{"compound": "RaCaSn", "space_group": "Pnma", "method": "GGA-PBE", "computed minimum vertical gap between the valence and conduction bands [eV]": 0.28}
{"compound": "ScTa2B6", "space_group": "P6/mmm", "method": "GGA-PBE", "formation energy per atom [eV/atom]": -0.81}
{"compound": "CuAuS4", "space_group": "P21/m", "method": "HSE", "computed minimum vertical gap between the valence and conduction bands [eV]": 1.18}
{"compound": "Cs2AcBr5", "space_group": "Cmcm", "method": "r²SCAN+rVV10", "computed band gap [eV]": 4.60}
{"compound": "Li2VTe2O9", "space_group": "P-1", "method": "r²SCAN+U", "remark": "the magnetic order is undecided", "largest local moment [μ_B]": 0.75, "magnetic polarization J [T]": 0.07, "E(lowest non-FM order) − E(FM) [meV per magnetic atom]": -0.2}
{"compound": "Li2MnN2", "space_group": "I-42d", "method": "r²SCAN", "largest local moment [μ_B]": 1.97, "magnetic polarization J [T]": 0.00, "unsigned degree of spin polarisation at EF [%]": 0.0}
{"compound": "PbSb2F12", "space_group": "Pa-3", "method": "r²SCAN", "total magnetic moment per atom [μB per atom]": 0.00}
{"compound": "Be2PF", "space_group": "R-3m", "method": "HSE", "computed band gap [eV]": 2.82}
{"compound": "ZnMoCl4", "space_group": "C2/m", "method": "r²SCAN+U+rVV10", "largest local moment [μ_B]": 2.79, "magnetic polarization J [T]": 0.30}
{"compound": "LuAg2Si2", "space_group": "I4/mmm", "method": "r²SCAN", "total magnetic moment per atom [μB per atom]": 0.00}
{"compound": "RhSbP", "space_group": "P21/c", "method": "r²SCAN", "formation energy per atom [eV/atom]": -0.49}
{"compound": "BaRh2SnGe", "space_group": "P4/nmm", "method": "r²SCAN", "G-modulus [GPa]": 30, "elastic modulus (E) [GPa]": 81}